Calculated properties

[HSEsol] B2 RuGa, (001) biaxial strain, ε = +1.5%: density of states within about 0.2 eV of the Fermi energy = 0.527 states/eV per atom, mean carrier speed at the Fermi energy = 8.402 10⁵ m/s
[r²SCAN] Si₄GeSn₃ in P3m1: density of states within about 0.2 eV of the Fermi energy = 0.017 states/eV per atom
[r²SCAN] Mo₅Co in Cmmm: density of states within about 0.2 eV of the Fermi energy = 0.730 states/eV per atom, spin polarization near EF = 6.70 %, largest single-site spin moment (m_max) = 1.830 Bohr magnetons
[EV93] Ni3AuAl2 in P6/mmm: density of states within about 0.2 eV of the Fermi energy = 0.680 states/eV per atom